Calculated properties

Formula & Symmetry & System & Theory & Remark & Result \\
\hline
hexagonal TiCo & P-6m2 & - & DFT-LDA & - & density of states within about 0.2 eV of the Fermi level 1.296 states/eV per atom; mean Fermi velocity 2.298 10⁵ m/s \\
Ge2SbGaTe5 & P3m1 & -0.75% biaxial strain in the (0001) plane & DFT-LDA & - & density of states within about 0.2 eV of the Fermi level 0.287 states/eV per atom; energy relative to the unstrained cell 0.758 meV/atom; mean in-plane stress, positive in tension -0.555 GPa \\
orthorhombic HfZrMo2N4 & Pmm2 & - & rSCAN & - & density of states within about 0.2 eV of the Fermi level 0.255 states/eV per atom \\
CuClBr & - & 2D form, lattice parameters set to NiClBr values & DFT (PBEsol) & - & density of states within about 0.2 eV of the Fermi level 1.109 states/eV per atom; spin polarisation near the Fermi level -73.99 %; largest spin moment on one atom 0.450 μB \\
PtWSe4 & P2/m & at 4 GPa & rev-vdW-DF2 & - & density of states within about 0.2 eV of the Fermi level 0.548 states/eV per atom \\
monoclinic TiMoH & Cm & - & DFT-LDA & - & density of states within about 0.2 eV of the Fermi level 0.657 states/eV per atom; mean Fermi velocity 4.163 10⁵ m/s \\
hafnium indium carbide MAX phase & - & - & optB88-vdW & - & density of states within about 0.2 eV of the Fermi level 0.242 states/eV per atom \\
tetragonal NbRu2Al & P4/mmm & - & revPBE & - & density of states within about 0.2 eV of the Fermi level 0.317 states/eV per atom; mean Fermi velocity 4.115 10⁵ m/s \\
orthorhombic IrPdSi2 & Pmn21 & (001) biaxial strain, ε = +1.5% & DFT (PBE) & - & density of states within about 0.2 eV of the Fermi level 0.187 states/eV per atom; energy relative to the unstrained cell 6.209 meV/atom; mean in-plane stress, positive in tension 4.438 GPa \\
InBSb2 & R3m & - & r2SCAN meta-GGA & - & density of states within about 0.2 eV of the Fermi level 0.154 states/eV per atom \\
Ni2GeSi & P21/m & - & LDA (VWN) & - & density of states within about 0.2 eV of the Fermi level 0.288 states/eV per atom \\
tetragonal Na4MnTe2Cl2 & I4/mmm & - & DFT (PBE) & not the ground state; doubtful & density of states within about 0.2 eV of the Fermi level 0.144 states/eV per atom; spin polarisation near the Fermi level -47.25 % \\
rhombohedral HfZrCN & R3m & lattice parameters set to HfTaCN values & PBEsol+SOC & - & density of states within about 0.2 eV of the Fermi level 0.225 states/eV per atom; mean Fermi velocity 8.865 10⁵ m/s \\
tetragonal CaAu2Si2 & I4/mmm & under 6 GPa pressure & rSCAN & - & density of states within about 0.2 eV of the Fermi level 0.240 states/eV per atom \\
Sn2SSe2Te & P3m1 & on the lattice of Mo2SSe2Te & PBE+D3(BJ) & - & density of states within about 0.2 eV of the Fermi level 0.500 states/eV per atom \\
cubic Sc3LaN & Pm-3m & - & rSCAN & - & density of states within about 0.2 eV of the Fermi level 1.355 states/eV per atom \\
Rh2CoPtAl4 & Cmmm & - & DFT (PBEsol) & - & density of states within about 0.2 eV of the Fermi level 0.399 states/eV per atom; spin polarisation near the Fermi level -2.44 %; largest spin moment on one atom 0.250 μB \\
monoclinic PbGe3 & C2/m & - & DFT (PBEsol) & - & density of states within about 0.2 eV of the Fermi level 0.130 states/eV per atom \\
LaB6 & Pm-3m & +3% shear strain between [110] and [001] & rev-vdW-DF2 & - & density of states within about 0.2 eV of the Fermi level 0.138 states/eV per atom; energy relative to the unstrained cell 2.776 meV/atom; shear stress 2.828 GPa \\
monoclinic Pt3PdSi4 & Pm & (100) biaxial strain, ε = +2.4% & r²SCAN+rVV10 & - & density of states within about 0.2 eV of the Fermi level 0.239 states/eV per atom \\
rhombohedral AlNi & R-3m & (0001) biaxial strain, ε = +3% & DFT (PBEsol) & - & density of states within about 0.2 eV of the Fermi level 0.379 states/eV per atom; mean Fermi velocity 6.686 10⁵ m/s; energy relative to the unstrained cell 17.81 meV/atom; mean in-plane stress, positive in tension 7.527 GPa \\
LiAgFeTe2 & C2/m & at 6 GPa & SCAN & not the ground state & density of states within about 0.2 eV of the Fermi level 0.348 states/eV per atom; spin polarisation near the Fermi level -21.88 %; largest spin moment on one atom 2.899 μB \\
rhombohedral PdCoSi4 & R-3m & under 1.5 GPa pressure & r2SCAN meta-GGA & - & density of states within about 0.2 eV of the Fermi level 0.172 states/eV per atom \\
rhombohedral PbCdSeTe & R3m & lattice parameters set to HgCdSeTe values & DFT (PBE) & - & density of states within about 0.2 eV of the Fermi level 0.055 states/eV per atom \\
rhombohedral TiCrC2 & R-3m & - & WC & - & density of states within about 0.2 eV of the Fermi level 0.475 states/eV per atom; mean Fermi velocity 2.906 10⁵ m/s \\
B2 PdLi & - & (001) biaxial strain, ε = -1% & r2SCAN meta-GGA & - & density of states within about 0.2 eV of the Fermi level 0.295 states/eV per atom; mean Fermi velocity 8.376 10⁵ m/s; energy relative to the unstrained cell 0.878 meV/atom; mean in-plane stress, positive in tension -0.867 GPa \\
molybdenum(IV) telluride & - & 2D form & LDA (VWN) & - & density of states within about 0.2 eV of the Fermi level 0.240 states/eV per atom \\
monoclinic AgCu4NiSn2 & Pm & (010) biaxial strain, ε = -0.8% & r2SCAN meta-GGA & - & density of states within about 0.2 eV of the Fermi level 0.327 states/eV per atom; energy relative to the unstrained cell 1.021 meV/atom; mean in-plane stress, positive in tension -1.292 GPa \\
Pb2BiTaO6 & P4/mmm & - & DFT-LDA & - & density of states within about 0.2 eV of the Fermi level 0.215 states/eV per atom \\
Ti3Co3Ge2Si & P-6 & +2% biaxial strain in the (0001) plane & DFT (PBEsol) & - & density of states within about 0.2 eV of the Fermi level 0.927 states/eV per atom; energy relative to the unstrained cell 8.534 meV/atom; mean in-plane stress, positive in tension 4.850 GPa \\
orthorhombic Cu2Co3Pt & Cmmm & - & DFT (PBEsol) & - & density of states within about 0.2 eV of the Fermi level 1.273 states/eV per atom; spin polarisation near the Fermi level -70.19 %; largest spin moment on one atom 1.631 μB \\
monoclinic HfZrSiGe & Pm & (001) biaxial strain, ε = +1% & LAK & - & density of states within about 0.2 eV of the Fermi level 0.286 states/eV per atom \\